At the DFT (r2SCAN) level, interstitial O in amorphous In-Ga oxide (In:Ga = 2:1) (at a site where it rests at charge 0 as a peroxide ion, with O bonded to In at 2.18 Å, In at 2.23 Å, In at 2.26 Å, and O bonded to In at 2.17 Å, In at 2.43 Å, In at 2.56 Å) (remark: a learned potential made the glass; not checked against measurements, and a related check on crystals missed; a single hole may be bound too weakly; one site in one model; a lower form of another sort isn't counted) shows an effective correlation energy U of -0.95 eV.

At the HISS level, near-interfacial arsenic vacancy in the Al2O3/In0.5Ga0.5As(110) system (depth 3.1 Å into In0.5Ga0.5As from interface 1 (top In0.5Ga0.5As(110)/Al2O3 interface), bonded to 2 Ga and 2 In) (remark: one site in one model; not converged with the cell's size; the same calculation in HSE06 missed its lab check) shows an effective correlation energy U (negative for negative-U behavior), charge state +2 of -0.30 eV.

At the hybrid DFT (HSE06) level, interstitial hydrogen near the Si(001)/SiO2 interface (model 3) (distance to interface 1 = 1.3 Å, in a-SiO2, CN(Si) = 1 at q = +1, CN(Si) = 1 at q = -1) (remark: one site in one model; its rebonding leaves an atom further out short of a bond; the H stays a proton, with its electrons on the stack's own atoms; this method missed its lab check) shows an effective correlation energy U (negative for negative-U behavior), charge state 0 of -0.32 eV.

At the hybrid DFT (HSE06) level, oxygen vacancy near the a-La2O3/a-SiO2 interface (a-La2O3 side, 4.9 Å from interface 1, site with 4 La nearest neighbors) (remark: one site in one model; includes a wider rearrangement of the stack; the carrier is trapped on other atoms nearby; not converged with the cell's size; this method missed its lab check) shows an effective correlation energy U (negative for negative-U behavior), charge state 0 of 0.38 eV and an effective correlation energy U (negative for negative-U behavior), charge state -1 of 0.19 eV.